Computed values

LDA on r2SCAN+rVV10 geometries gives Al_Hf at the 180° domain wall on (010) in polar orthorhombic Hf0.5Zr0.5O2 (space group Pca2_1) (with the tetragonal pattern kept and the polar layers in register, cations ordered in planes that alternate along c, at +1% biaxial strain across the polar axis, charge -1, defect at (0, 0, 0) of the non-polar parent's cell, one defect per 53 Å² of wall, wall moving with oxygen staying in its cation tetrahedron) (remark: not checked against measurements; the wall slides freely from some places; uncorrected for its images' field, which can attract the wall) an overall activation energy for the domain wall to cross the defect, easier direction of 0.526 eV and an overall energy barrier for the domain wall to pass the defect, harder direction of 0.527 eV.
r2SCAN on r2SCAN+rVV10 geometries gives Si_Hf at the 180° domain wall on (100) in polar orthorhombic HfO2 (space group Pca2_1) (tetragonal order retained and polar layers in registry across the DW, defect charge 0, site (0, 0, 0) of the nonpolar reference cell, 1 defect/51 Å² of DW, DW propagation by intra-tetrahedral O displacement) (remark: not checked against measurements; the fixed cell favours places midway through a step; depends on the cell's width) an overall activation energy for the domain wall to cross the defect, easier direction of 1.008 eV and an overall energy barrier for the domain wall to pass the defect, harder direction of 1.015 eV.
r2SCAN+rVV10 gives La in place of Hf paired with a vacancy of O at the 180° domain wall on (110) in polar orthorhombic (Pca21) Hf0.5Zr0.5O2 (with the tetragonal pattern reversed and the polar layers in register, cations ordered in planes that alternate along c, charge +1, defect at (0, 0, 0) and (0.25, -0.25, 0.25) of the non-polar parent's cell, 3-fold O site, one defect per 74 Å² of wall, wall moving with oxygen crossing the cation plane) (remark: not checked against measurements; the defect changes its form as the wall passes; a layer can be half reversed, so the wall's places are only nominal; depends on the cell's width; a well on the path isn't counted; uncorrected for its images' field, which can attract the wall) an overall activation energy for the domain wall to cross the defect, easier direction of 1.306 eV and an overall energy barrier for the domain wall to pass the defect, harder direction of 1.306 eV.
PBEsol on r2SCAN+rVV10 geometries predicts that paired Sc_Al substituents at the 180° DW on (11-20) in wz-AlN (armchair-type inversion boundary, defect complex of charge 0 at fractional coordinates (0.333, 0.667, 0) and (-0.333, 0.333, -0.5) of the nonpolar parent phase, one per 107 Å² of wall, flat-wall motion imposed) (remark: not checked against measurements) has an overall activation energy for the domain wall to cross the defect, easier direction of 1.996 eV, an overall energy barrier for the domain wall to pass the defect, harder direction of 2.015 eV and a domain-wall motion barrier without the defect, for the same wall area of 1.873 eV.
HSE06 on r2SCAN+rVV10 geometries gives Y on the Zr sublattice paired with a missing O atom at the 180° ferroelectric domain wall on (010) in polar orthorhombic (Pca2₁) ZrO2 (tetragonal mode preserved across the wall, polar layers in registry, charge state +1, defect pair at (0, 0, 0) and (-0.25, -0.25, 0.25) in the nonpolar parent cell, 3-fold coordinated O site, one pair per 54 Å² of wall, wall motion with O remaining inside its cation tetrahedron) (remark: not checked against measurements; the wall slides freely from some places; only estimated from the clean wall's barrier; uncorrected for its images' field, which can attract the wall) an overall activation energy for the domain wall to cross the defect, easier direction of 1.011 eV and an overall energy barrier for the domain wall to pass the defect, harder direction of 1.044 eV.
LDA on r2SCAN+rVV10 geometries gives Al on the Hf sublattice paired with a missing O atom at the 180° ferroelectric domain wall on (010) in polar orthorhombic (Pca2₁) HfO2 (Pbca-type wall reversing the tetragonal pattern but keeping polar-layer registry, q = +1 complex involving a 3-coordinate O site, at (0, 0, 0) and (0.25, -0.25, -0.25) in the paraelectric parent cell, one per 53 Å² of wall, switching path with O going through the cation plane) (remark: not checked against measurements; a well on the path isn't counted; uncorrected for its images' field, which can attract the wall) an overall activation energy for the domain wall to cross the defect, easier direction of 1.014 eV and an overall energy barrier for the domain wall to pass the defect, harder direction of 1.775 eV.
r2SCAN on r2SCAN+rVV10 geometries gives the Mg_Al–Hf_Al defect pair at the (21-30) 180° domain wall in wurtzite AlN (kinked IDB*, kink spacing 2½ cells, migrating by kink motion, charge state 0, defect at fractional coordinates (0.333, 0.667, 0) and (-0.667, -0.333, 0) of the nonpolar parent cell, one defect per 82 Å² of wall) (remark: not checked against measurements) an overall activation energy for the domain wall to cross the defect, easier direction of 1.161 eV, an overall energy barrier for the domain wall to pass the defect, harder direction of 1.200 eV and a domain-wall motion barrier without the defect, for the same wall area of 1.027 eV.
r2SCAN on r2SCAN+rVV10 geometries gives Sc in place of Ga paired with O in place of N at the 180° domain wall on (10-10) in wurtzite GaN (the zigzag inversion boundary IDB*, charge +1, defect at (0.333, 0.667, 0) and (-0.333, 0.333, 0) of the non-polar parent's cell, one defect per 99 Å² of wall, wall moving held flat) (remark: not checked against measurements; the path didn't fully converge; uncorrected for its images' field, which can attract the wall) an overall activation energy for the domain wall to cross the defect, easier direction of 3.693 eV and an overall energy barrier for the domain wall to pass the defect, harder direction of 3.710 eV.
PBEsol on r2SCAN+rVV10 geometries gives the N-site O impurity paired with one Al vacancy at the (21-30) wall between 180° domains in wurtzite AlN (kinked IDB*, kink spacing 2½ cells, migrating by kink motion, charge state -2, defect at fractional coordinates (0.333, 0.667, 0) and (-0.333, 0.333, 0) of the nonpolar parent cell, one defect per 82 Å² of wall) (remark: not checked against measurements; uncorrected for its images' field, which can attract the wall) an overall activation energy for the domain wall to cross the defect, easier direction of 1.584 eV and an overall energy barrier for the domain wall to pass the defect, harder direction of 1.677 eV.
r2SCAN on r2SCAN+rVV10 geometries predicts that a vacancy of O at the 180° domain wall on (100) in polar orthorhombic (Pca21) HfO2 (with the tetragonal pattern reversed and the polar layers in register, charge +1, defect at (0.25, 0.75, 0.25) of the non-polar parent's cell, 3-fold O site, one defect per 51 Å² of wall, wall moving with oxygen crossing the cation plane) (remark: not checked against measurements; the wall slides freely from some places; uncorrected for its images' field, which can attract the wall) has an overall activation energy for the domain wall to cross the defect, easier direction of 0.704 eV and an overall energy barrier for the domain wall to pass the defect, harder direction of 0.716 eV.
r2SCAN on r2SCAN+rVV10 geometries predicts that tetragonal PbTiO3 with Nb replacing Ti at a head-to-tail 90° (101) domain wall (defect coordinates (0.5, 0.5, 0.5) referred to the nonpolar parent cell, charge q = +1, wall coverage of one defect per 89 Å²) (remark: not checked against measurements; the periodic cell distorts the wall's potential step; uncorrected for its images' field, which can attract the wall; a lower bound) has an overall activation energy for the domain wall to cross the defect, easier direction of 0.119 eV and an overall energy barrier for the domain wall to pass the defect, harder direction of 0.172 eV.
LDA on r2SCAN+rVV10 geometries gives Sc in place of Ga paired with a vacancy of N at the 180° domain wall on (21-30) in wurtzite GaN (an IDB* with a kink every 2½ cells, whose step moves those kinks, charge +1, defect at (0.333, 0.667, 0) and (-0.333, 0.333, 0) of the non-polar parent's cell, one defect per 87 Å² of wall) (remark: not checked against measurements; uncorrected for its images' field, which can attract the wall) an overall activation energy for the domain wall to cross the defect, easier direction of 1.632 eV and an overall energy barrier for the domain wall to pass the defect, harder direction of 1.632 eV.
r2SCAN+rVV10 gives Sr on the Hf sublattice paired with a missing O atom at the 180° ferroelectric domain wall on (100) in polar orthorhombic (Pca2₁) HfO2 (with the tetragonal pattern reversed and the polar layers in register, charge 0, defect at (0, 0, 0) and (0.25, -0.25, 0.25) of the non-polar parent's cell, 3-fold O site, one defect per 51 Å² of wall, wall moving with oxygen crossing the cation plane) (remark: not checked against measurements; the wall slides freely from some places; the top may be too high, as the path runs back on itself) an overall activation energy for the domain wall to cross the defect, easier direction of 1.388 eV and an overall energy barrier for the domain wall to pass the defect, harder direction of 1.418 eV.
PBEsol on r2SCAN+rVV10 geometries predicts that Sc_Zr at the 180° domain wall on (010) in polar orthorhombic ZrO2 (space group Pca2_1) (tetragonal order retained and polar layers in registry across the DW, defect charge -1, site (0, 0, 0) of the nonpolar reference cell, 1 defect/54 Å² of DW, DW propagation by intra-tetrahedral O displacement) (remark: not checked against measurements; the wall slides freely from some places; uncorrected for its images' field, which can attract the wall) has an overall activation energy for the domain wall to cross the defect, easier direction of 0.270 eV and an overall energy barrier for the domain wall to pass the defect, harder direction of 0.270 eV.
r2SCAN+rVV10 gives Si in place of Al paired with C in place of N at the 180° domain wall on (21-30) in wurtzite AlN (an IDB* with a kink every 2½ cells, whose step moves those kinks, charge 0, defect at (0.333, 0.667, 0) and (-0.333, 0.333, 0) of the non-polar parent's cell, one defect per 82 Å² of wall) (remark: not checked against measurements) an overall activation energy for the domain wall to cross the defect, easier direction of 1.446 eV, an overall energy barrier for the domain wall to pass the defect, harder direction of 1.515 eV and a domain-wall motion barrier without the defect, for the same wall area of 1.025 eV.
PBEsol on r2SCAN+rVV10 geometries predicts that tetragonal PbTiO3 with Mg replacing Ti at a head-to-tail 90° (101) domain wall (defect coordinates (0.5, 0.5, 0.5) referred to the nonpolar parent cell, charge q = -2, wall coverage of one defect per 89 Å²) (remark: not checked against measurements; the periodic cell distorts the wall's potential step; uncorrected for its images' field, which can attract the wall; a lower bound) has an overall activation energy for the domain wall to cross the defect, easier direction of 0.179 eV and an overall energy barrier for the domain wall to pass the defect, harder direction of 0.181 eV.
PBEsol on r2SCAN+rVV10 geometries gives N_O at the 180° domain wall on (010) in polar orthorhombic Hf0.5Zr0.5O2 (space group Pca2_1) (with the tetragonal pattern kept and the polar layers in register, cations ordered in planes that alternate along c, at +1% biaxial strain across the polar axis, charge -1, defect at (0.25, 0.75, 0.25) of the non-polar parent's cell, 3-fold O site, one defect per 53 Å² of wall, wall moving with oxygen staying in its cation tetrahedron) (remark: not checked against measurements; the wall slides freely from some places; uncorrected for its images' field, which can attract the wall) an overall activation energy for the domain wall to cross the defect, easier direction of 0.347 eV and an overall energy barrier for the domain wall to pass the defect, harder direction of 0.354 eV.
LDA on r2SCAN+rVV10 geometries predicts that ferroelectric Pca21 HfO2 with the Y_Hf–V_O pair at a head-to-tail 90° (011) domain wall (a twin that exchanges b and c, by the operation (a,c,b), charge +1, defect at (0, 0, 0) and (0.25, -0.25, -0.25) of the non-polar parent's cell, 3-fold O site, one defect per 74 Å² of wall, wall moving with oxygen staying in its cation tetrahedron) (remark: not checked against measurements; the periodic cell distorts the wall's potential step; the wall slides freely from some places; only estimated from the clean wall's barrier; uncorrected for its images' field, which can attract the wall) has an overall activation energy for the domain wall to cross the defect, easier direction of 0.814 eV and an overall energy barrier for the domain wall to pass the defect, harder direction of 0.814 eV.
HSE06 on r2SCAN+rVV10 geometries gives (Sc_Al, O_N) defect pair at the 180° domain wall parallel to (10-10) in hexagonal wurtzite AlN (zigzag IDB* wall, defect with q = +1 at (0.333, 0.667, 0) + (-0.333, 0.333, 0) (non-polar parent cell, fractional), A_wall = 185 Å² per defect, flat-wall switching path) (remark: not checked against measurements; the path didn't fully converge; uncorrected for its images' field, which can attract the wall) an overall activation energy for the domain wall to cross the defect, easier direction of 6.177 eV and an overall energy barrier for the domain wall to pass the defect, harder direction of 6.183 eV.
r2SCAN on r2SCAN+rVV10 geometries gives Fe in place of Ti paired with a vacancy of O at the head-to-tail 90° domain wall on (101) in tetragonal PbTiO3 (charge +1, defect at (0.5, 0.5, 0.5) and (0.5, 0, 0.5) of the non-polar parent's cell, one defect per 89 Å² of wall) (remark: not checked against measurements; the periodic cell distorts the wall's potential step; uncorrected for its images' field, which can attract the wall; a lower bound) an overall activation energy for the domain wall to cross the defect, easier direction of 0.332 eV and an overall energy barrier for the domain wall to pass the defect, harder direction of 0.391 eV.
HSE06 on r2SCAN+rVV10 geometries predicts that (Mg_Al, O_N) defect pair at the 180° domain wall parallel to (11-20) in hexagonal wurtzite AlN (armchair-type inversion boundary, defect complex of charge 0 at fractional coordinates (0.333, 0.667, 0) and (-0.333, 0.333, 0) of the nonpolar parent phase, one per 107 Å² of wall, flat-wall motion imposed) (remark: not checked against measurements) has an overall activation energy for the domain wall to cross the defect, easier direction of 2.124 eV, an overall energy barrier for the domain wall to pass the defect, harder direction of 2.141 eV and a domain-wall motion barrier without the defect, for the same wall area of 2.017 eV.
LDA on r2SCAN+rVV10 geometries predicts that an Mg_Al–V_N pair at the 180° domain wall lying in the (10-10) plane of wurtzite AlN (zigzag IDB* wall, defect with q = +2 at (0.333, 0.667, 0) + (-0.333, 0.333, 0) (non-polar parent cell, fractional), A_wall = 93 Å² per defect, flat-wall switching path) (remark: not checked against measurements; uncorrected for its images' field, which can attract the wall) has an overall activation energy for the domain wall to cross the defect, easier direction of 3.560 eV and an overall energy barrier for the domain wall to pass the defect, harder direction of 3.797 eV.
HSE06 on r2SCAN+rVV10 geometries gives the Mg_Ga–Hf_Ga defect pair at the (10-10) 180° domain wall in wurtzite GaN (zigzag IDB* wall, defect with q = 0 at (0.333, 0.667, 0) + (-0.667, -0.333, 0) (non-polar parent cell, fractional), A_wall = 99 Å² per defect, flat-wall switching path) (remark: not checked against measurements) an overall activation energy for the domain wall to cross the defect, easier direction of 3.574 eV, an overall energy barrier for the domain wall to pass the defect, harder direction of 3.677 eV and a domain-wall motion barrier without the defect, for the same wall area of 3.425 eV.
HSE06 on r2SCAN+rVV10 geometries predicts that a substitutional Ce atom occupying the Hf site at the (011) wall between head-to-tail 90° domains in polar orthorhombic HfO2 (Pca21) (twin variants related by abc → acb, charge state 0, defect coordinates (0, 0, 0) referred to the paraelectric parent cell, one defect in 74 Å² of wall, wall moves by O displacements within the original cation tetrahedra) (remark: not checked against measurements; the wall slides freely from some places) has an overall activation energy for the domain wall to cross the defect, easier direction of 0.135 eV and an overall energy barrier for the domain wall to pass the defect, harder direction of 0.196 eV.
r2SCAN+rVV10 gives Sr on the Hf sublattice paired with a missing O atom at the 180° ferroelectric domain wall on (010) in polar orthorhombic (Pca2₁) Hf0.5Zr0.5O2 (tetragonal motif retained, polar layers lined up, [001] layered cation order, net defect charge 0 e, frac. coords (0, 0, 0) and (0.25, -0.25, 0.25) in the nonpolar parent, O site (CN 3), 53 Å² of DW per defect, DW migration via O displacement within its own cation tetrahedron) (remark: not checked against measurements; the defect partly reverses its neighbours; the defect changes its form as the wall passes; a layer can be half reversed, so the wall's places are only nominal; the wall slides freely from some places; a lower form on the path isn't counted; a well on the path isn't counted; an upper bound) an overall activation energy for the domain wall to cross the defect, easier direction of 0.638 eV and an overall energy barrier for the domain wall to pass the defect, harder direction of 1.780 eV.